| crystal | symmetry | functional | result |
|---|---|---|---|
| Sc2AlGaN4 | R3m | PBEsol | bulk modulus 225 GPa |
| intermetallic HfAgGa | Amm2 | PBEsol | energy of formation -0.30 eV/atom |